First-principles data

1. fully dehydroxylated α-quartz SiO2(0001) face with surface siloxane bridges, Si atom (in C3H9Si; bonded to 3 C, and to O of the surface) of the adsorbed product of the step SiMe3(NMe2) → SiMe3* + NMe2*, 0.70 nm⁻² coverage: r²SCAN on r²SCAN+rVV10 geometries (remark: the product may have lower forms) net Bader charge of the silicon atom in the ground state 2.91 e, QTAIM charge of Si in the presence of the core hole, including the hole's charge 2.21 e, adsorbate Bader electron gain in the core-hole state (overstates charge transfer) 0.20